DFT results

AlAs/AlP heterostructure, (001) orientation, at the in-plane lattice constant of AlAs0.9375P0.0625
functional: HSE06+SOC
CBM of AlP relative to AlAs: -0.430 eV
VBM of AlAs relative to AlP: 0.338 eV
computed band gap Eg of AlAs: 1.974 eV
computed band gap Eg of AlP: 1.882 eV

AlGaN2(10-10)–Ba interface
functional: r2SCAN
interfacial energy per unit area (γ_int): 0.66 J/m^2

interfacial phosphorus impurity on silicon lattice sites, IrSi(001) on Si(111), 1.3·10¹⁴ at./cm²
functional: r2SCAN
remark: the contact is strongly strained; the reference site may not be converged; an idealized interface; this method failed its lab check
ΔE_seg (bulk Si → interface): -0.66 eV
interface segregation energy with respect to a bulk-like site in IrSi: -0.65 eV
partition energy in IrSi relative to Si: -0.01 eV

TiS2(0001) deposited on MgF2(110)
functional: r²SCAN+rVV10
interface separation energy: 0.25 J/m^2
shortest film–substrate distance: 2.98 angstrom
interface dipole potential: -0.05 eV

P4/mcc NbTe4(110) on I-42m Cu2CdSnTe4(101)
functional: r²SCAN+rVV10
remark: this method failed a lab check: work of separation
interface separation energy: 0.39 J/m^2

VNi2 on 6H-SiC(0001)
functional: r²SCAN with HSE06 band edges
remark: this method failed its lab check
barrier height ΦBn: 1.04 eV
barrier height ΦBp: 1.87 eV

W3Bi/a-Al2O3 stack
functional: r²SCAN with HSE06 band edges
remark: a learned potential made the glass; doubtful
barrier height ΦBp: 4.229 eV

ZnSnP2(100) grown on Si(100), coincidence cell 3
functional: r²SCAN+rVV10 with dielectric-dependent hybrid r²SCAN band edges
remark: this method missed its lab check
VBM of ZnSnP2 relative to Si: 0.01 eV
CBM of ZnSnP2 relative to Si: 0.68 eV

Fm-3m TiN(100) on C2/m MgV2O6(201)
functional: r²SCAN+rVV10
remark: this method failed a lab check: work of separation
interface separation energy: 1.19 J/m^2

Si2CN4(100) deposited on SiO2(110) (I-42d)
functional: r²SCAN+rVV10
shortest film–substrate distance: 1.62 angstrom

As2Se3(010) deposited on Cu3TaTe4(110)
functional: r²SCAN+rVV10
interface separation energy: 0.45 J/m^2
shortest film–substrate distance: 2.36 angstrom
interface dipole potential: -0.25 eV

I-42d MgGeAs2(001) on I-42d CdSnAs2(100)
functional: r²SCAN+rVV10
remark: not checked against measurements
VBM of MgGeAs2 relative to CdSnAs2: -0.20 eV
CBM of MgGeAs2 relative to CdSnAs2: 1.01 eV

InP/In0.4375Al0.5625As0.625P0.375 on InP(001)
functional: HSE06+SOC
CBM of In0.4375Al0.5625As0.625P0.375 relative to InP: 0.460 eV
VBM of InP relative to In0.4375Al0.5625As0.625P0.375: -0.079 eV
computed band gap Eg of InP: 1.384 eV
computed band gap Eg of In0.4375Al0.5625As0.625P0.375: 1.765 eV

Sb3Ag on amorphous ZrO2
functional: r2SCAN
remark: a learned potential made the glass; this method failed a lab check: effective work function on HfO₂
effective work function: 4.689 eV

β-Ga2O3(100)–ScPt3 interface
functional: r²SCAN with HSE06 band edges
remark: this method failed its lab check
barrier height ΦBn: 1.06 eV
barrier height ΦBp: 3.12 eV

Cmcm La3TaO7(100) on P4/nmm SrTiN2(001)
functional: r²SCAN+rVV10
interface separation energy: 0.99 J/m^2
shortest film–substrate distance: 2.51 angstrom
interface dipole potential: -0.89 eV